First-principles data

DFT-r2SCAN predicts that a neutral Ta vacancy in Ta<sub>4</sub>CuGa in I422, no. 97 (supercell of 24 atoms) has a mean outward NN displacement Δr around the defect of -0.006 Å and a greatest distance moved by any host atom of 0.343 Å.
DFT-r2SCAN predicts that a neutral Y vacancy in BaYCo<sub>4</sub>P<sub>4</sub> in P4/mmm, no. 123 (supercell of 40 atoms) has a mean outward NN displacement Δr around the defect of -0.012 Å and a greatest distance moved by any host atom of 0.052 Å.
DFT-r2SCAN predicts that a neutral Pt-on-Ag antisite defect in Zr<sub>4</sub>PtAg in P4/mmm, no. 123 (supercell of 24 atoms) has a mean outward NN displacement Δr around the defect of -0.035 Å and a greatest distance moved by any host atom of 0.055 Å.
DFT-PBEsol predicts that a neutral Ce-on-Al antisite defect in CeIrAlH<sub>2</sub> in P6<sub>3</sub>/mmc, no. 194 (supercell of 30 atoms) has a mean outward NN displacement Δr around the defect of 0.004 Å and a greatest distance moved by any host atom of 0.182 Å.
DFT-r2SCAN predicts that a neutral Si vacancy (3-fold site) in Sc3Si5 in P1 (32-atom cell) has a mean outward NN displacement Δr around the defect of -0.190 Å and a greatest distance moved by any host atom of 0.339 Å.
DFT-r2SCAN predicts that a neutral I vacancy (next to 1 K, 3 Rb and 2 Tl) in Rb2KTlI4 in P2/m (32-atom cell) has a mean outward NN displacement Δr around the defect of -0.102 Å and a greatest distance moved by any host atom of 0.506 Å.
DFT-r2SCAN predicts that a neutral N vacancy (next to 2 Ga and 2 In) in ordered In<sub>0.25</sub>Ga<sub>0.75</sub>N in Pmm2, no. 25 (supercell of 32 atoms) has a mean outward NN displacement Δr around the defect of -0.063 Å and a greatest distance moved by any host atom of 0.240 Å.
DFT-r2SCAN predicts that a neutral Al-on-Mg antisite in SrMgInAl2 in Imm2 (25-atom cell) has a mean outward NN displacement Δr around the defect of -0.020 Å and a greatest distance moved by any host atom of 0.073 Å.
DFT-r2SCAN gives a neutral Ni vacancy in Ni<sub>2</sub>Se<sub>3</sub> in R-3c, no. 167 (supercell of 30 atoms) a mean outward NN displacement Δr around the defect of -0.021 Å and a greatest distance moved by any host atom of 0.175 Å.
DFT-r2SCAN gives a neutral Pd vacancy in Pd<sub>3</sub>AuP<sub>8</sub> in R-3, no. 148 (supercell of 24 atoms) a mean outward NN displacement Δr around the defect of -0.084 Å and a greatest distance moved by any host atom of 0.137 Å.
DFT-r2SCAN gives a neutral Mn-on-Si antisite in Mn3Si in Pmmn (32-atom cell) (remark: doubtful: the cell may not be fully relaxed) a mean outward NN displacement Δr around the defect of 0.023 Å and a greatest distance moved by any host atom of 0.053 Å.
DFT-r2SCAN predicts that a neutral Te vacancy (site 5 of 8) in ordered Cd<sub>0.375</sub>Hg<sub>0.625</sub>Te in Cm, no. 8 (supercell of 32 atoms) has a mean outward NN displacement Δr around the defect of -0.265 Å and a greatest distance moved by any host atom of 2.380 Å.
DFT-r2SCAN gives a neutral N vacancy (next to 1 Sc and 5 Y) in YScN2 in C2/m (32-atom cell) a mean outward NN displacement Δr around the defect of 0.073 Å and a greatest distance moved by any host atom of 0.106 Å.
DFT-r2SCAN gives a neutral Ru-on-P antisite defect in BaRu<sub>2</sub>BP in I4mm, no. 107 (supercell of 25 atoms) a mean outward NN displacement Δr around the defect of -0.062 Å and a greatest distance moved by any host atom of 0.302 Å.
DFT-r2SCAN gives a neutral Sb vacancy (site 3 of 3) in Ga<sub>2</sub>B<sub>4</sub>As<sub>3</sub>Sb<sub>3</sub> in P3m1, no. 156 (supercell of 36 atoms) a mean outward NN displacement Δr around the defect of -0.100 Å and a greatest distance moved by any host atom of 2.920 Å.
DFT-r2SCAN predicts that a neutral Nb vacancy (site 2 of 2) in Ca2Nb3O8 in C2/m (26-atom cell) has a mean outward NN displacement Δr around the defect of 0.132 Å and a greatest distance moved by any host atom of 0.268 Å.
DFT-HSE06 gives a neutral Sc vacancy (site 2 of 2) in Sc<sub>2</sub>PbZrO<sub>6</sub> in R3, no. 146 (supercell of 70 atoms) a mean outward NN displacement Δr around the defect of 0.253 Å and a greatest distance moved by any host atom of 0.516 Å.
DFT-r2SCAN gives a neutral Sb vacancy (site 2 of 2) in In<sub>3</sub>NPSb in Cm, no. 8 (supercell of 36 atoms) a mean outward NN displacement Δr around the defect of -0.402 Å and a greatest distance moved by any host atom of 0.908 Å.
DFT-r2SCAN gives a neutral Zn vacancy in YNiCuZn in R3m (32-atom cell) a mean outward NN displacement Δr around the defect of -0.077 Å and a greatest distance moved by any host atom of 0.080 Å.
DFT-HSE06 gives a neutral C vacancy in Li2CO3 in P63/mcm (36-atom cell) a mean outward NN displacement Δr around the defect of -0.336 Å and a greatest distance moved by any host atom of 1.255 Å.
DFT-r2SCAN gives a neutral N vacancy (next to 3 Cr and 3 Ti) in Ti4CrCN4 in R-3m (40-atom cell) a mean outward NN displacement Δr around the defect of 0.037 Å and a greatest distance moved by any host atom of 0.051 Å.
DFT-r2SCAN gives a neutral Y vacancy in rhombohedral Y<sub>2</sub>Co<sub>17</sub> (supercell of 38 atoms) a mean outward NN displacement Δr around the defect of -0.025 Å and a greatest distance moved by any host atom of 0.069 Å.
DFT-r2SCAN predicts that a neutral Ge vacancy (5-fold site) in ordered SrAg<sub>2</sub>Sn<sub>0.5</sub>Ge<sub>1.5</sub> in P-4m2, no. 115 (supercell of 30 atoms) has a mean outward NN displacement Δr around the defect of -0.417 Å and a greatest distance moved by any host atom of 2.536 Å.
DFT-r2SCAN predicts that a neutral B vacancy (site 3 of 5) in InB5N4As2 in Cm (36-atom cell) (remark: doubtful: the result may have an error that comes from the set-up or the analysis) has a mean outward NN displacement Δr around the defect of 0.308 Å.